Simulation summary

Crystal, Case, Functional, Remark, Bader charge of the reacting N atom at the transition state [e], Bader charge of the reacting H atom at the transition state [e]
amorphous Si3N4 with 4.3 NH2 and 4.3 NH per 100 Å² of surface, "reaction C4H7O2* + H* → C3H8 + CO2* at a full inhibitor layer of butanoic acid (bound by nPrCOOH + NH2* → C4H7O2* + NH3; 4.3 per nm²), surface cell area 1.16 nm²", r2SCAN+rVV10, one patch of a glass that a learned potential made; the slab has a lower form, -2.13, 0.20